Computed values

triclinic Ga4P4Se3S13 [P1, triclinic] by r2SCAN+rVV10 -> average effective mass of the heavier carrier 1.44 m_e, average effective mass m* of the heavier charge carrier relative to that of the lighter one 1.15
Li8BaAu [P-3m1] by r2SCAN+rVV10 -> enthalpy of formation -0.1 eV/atom
BaZn2(PO4)2 [P21/c] by DFT-r2SCAN -> enthalpy of formation -2.5 eV/atom
hexagonal BaGa12O19 [P63mc, hexagonal] by DFT-r2SCAN -> static εr 13